Simulation summary

Task: estimate the PBE0@PBE result for Sn3SiO8 [Cmmm].
Answer: calculated widest gap near the Fermi level 3.585 eV and calculated gap between filled and empty levels 3.585 eV

Task: estimate the HSE03 result for Sc2GaAlN4 [I-4].
Answer: calculated widest gap near the Fermi level 3.765 eV and calculated gap between filled and empty levels 3.765 eV